First-principles data

PtLa$_{2}$Se in R$\bar{3}$m, No. 166
functional: PBEsol
remark: doubtful
⟨v$_{F}$⟩: 2.846 10⁵ m/s

AgRbSeTe$_{2}$ in C2/c, No. 15
functional: PBEsol
B$_{0}$: 28 GPa

AgSCO$_{3}$F$_{3}$ in R$\bar{3}$, No. 148
functional: rVV10
formation energy per atom: -1.26 eV atom⁻¹

Zr4WCr in P4/mmm
functional: HSE06
magnetic moment: 0.35 μB/atom

Pb$_{2}$AgYS$_{4}$ in P2/m, No. 10
functional: PBEsol
remark: doubtful
reciprocal of the direction-averaged inverse hole effective mass: 0.377 m_0

MgAl2HfO6 in R3, on the lattice of MgGa2HfO6
functional: HSE06
minimum optical phonon frequency ω$_{min}$ at the Γ point (imaginary modes negative): 175.8 1/cm

GaCl in Cmcm, No. 63, ε_[001] = +0.8%, uniaxial
functional: rVV10
remark: doubtful
unit cell dimension b: 11.24 Å

TiAg3 in P63/mmc, +2% biaxial strain in the (0001) plane
functional: MACE-MPA-0 (machine-learned potential)
minimum optical phonon frequency ω$_{min}$ at the Γ point (imaginary modes negative): 48.22 1/cm

In$_{7}$P$_{2}$As$_{5}$ in R3m, No. 160
functional: PBEsol
atomic volume: 27.4 Å^3/atom

Bi$_{2}$CdMgLi$_{2}$ in P$\bar{4}$m2, No. 115
functional: PET-MAD-S 1.6 (machine-learned potential)
atomic volume: 26.4 Å^3/atom

Al$_{2}$Ni$_{4}$TiSc in P4/mmm, No. 123
functional: BLYP
atomic volume: 13.9 Å^3/atom

Al$_{3}$Ir$_{2}$Lu in P6/mmm, No. 191
functional: r2SCAN
formation energy per atom: -0.89 eV atom⁻¹

Ti2TaCu3 in Pmmm
functional: LDA
atomic volume: 13.5 Å^3/atom

CuO in F$\bar{4}$3m, No. 216, ε_[110] = +1.2%, uniaxial
functional: MS-B86bl
D(E) averaged from about 0.2 eV below to about 0.2 eV above E$_{F}$: 1.201 states/eV per atom
⟨v$_{F}$⟩: 2.747 10⁵ m/s
strain energy E$_{s}$: -0.234 meV per atom
uniaxial stress σ (positive in tension): 0.087 GPa

AlGaInBAs$_{2}$N$_{2}$ in P1, No. 1
functional: PBEsol
atomic volume: 15.3 Å^3/atom

GaAuCaSr in R3m, No. 160, using the SrCaRhGa cell parameters
functional: HISS+SOC
calculated bandgap energy: 0.00 eV

Mg2Cd3S4Se in Imm2
functional: PBEsol
average electron effective mass: 0.17 m_0

Na$_{3}$P in P6/mmm, No. 191
functional: r2SCAN50
calculated lowest direct band-gap energy E$_{dir}$: 2.712 eV

ZnNiPtCd in I$\bar{4}$m2, No. 119
functional: PBEsol
D(E) averaged from about 0.2 eV below to about 0.2 eV above E$_{F}$: 0.340 states/eV per atom
⟨v$_{F}$⟩: 7.705 10⁵ m/s
G$_{VRH}$: 45.71 GPa
polycrystalline Young's modulus (Hill): 125.6 GPa
elastic stiffness constant C$_{11}$: 193.7 GPa
elastic stiffness constant C$_{12}$: 147.4 GPa

CoIr$_{5}$ in P4/mmm, No. 123
functional: PBEsol
B$_{0}$: 355 GPa

PdFe$_{3}$C in Pm$\bar{3}$m, No. 221
functional: HSE06
magnetic moment: 2.03 μB/atom

Au$_{3}$Rb$_{2}$CsP$_{2}$ in R$\bar{3}$m, No. 166
functional: MS0
reciprocal of the direction-averaged inverse hole effective mass: 0.716 m_0

InOs$_{2}$Ta in Fm$\bar{3}$m, No. 225
functional: LDA
atomic volume: 15.8 Å^3/atom

La$_{3}$AsO$_{6}$ in R$\bar{3}$, No. 148
functional: DD-RSH-CAM
calculated bandgap energy: 4.44 eV

AlRu$_{2}$Si$_{2}$ in P$\bar{3}$m1, No. 164
functional: r2SCAN+rVV10
formation energy per atom: -0.42 eV atom⁻¹

Ti$_{3}$HfP$_{2}$ in I4mm, No. 107
functional: PBEsol
minimum optical phonon frequency ω$_{min}$ at the Γ point (imaginary modes negative): 135.0 1/cm
phonon-induced electrical resistivity parallel to the basal plane at 300 K: 15.89 micro-ohm cm
phonon contribution to the c-axis resistivity at 300 K: 50.48 micro-ohm cm
e-ph coupling constant: 0.260
electron MFP at 300 K: 7.799 nm

Zn$_{2}$BeSe$_{3}$ in P3m1, No. 156
functional: r2SCAN
minimum optical phonon frequency ω$_{min}$ at the Γ point (imaginary modes negative): 52.29 1/cm
lattice thermal conductivity at 300 K, averaged over x, y and z: 16.93 W/m-K
phonon thermal conductivity κ$_{ph}$ in the plane normal to c at 300 K: 17.68 W/m-K
lattice thermal conductivity parallel to c (300 K): 15.45 W/m-K
orientation-averaged phonon thermal conductivity at 300 K for isotopically pure material: 17.94 W/m-K

InZnNiTi in F$\bar{4}$3m, No. 216
functional: HSE06
B$_{0}$: 130 GPa

Ti2CuIn in P4/mmm
functional: HISS
calculated bandgap energy: 0.00 eV

Rh$_{2}$TaMg in P4/mmm, No. 123
functional: PET-OMat-S (machine-learned potential)
formation energy per atom: -0.58 eV atom⁻¹

CdMg3ZnS2Te3 in Cm
functional: HSE06
calculated lowest direct band-gap energy E$_{dir}$: 2.208 eV

TaV2W3C3 in P3m1
functional: HSE06
calculated bandgap energy: 0.00 eV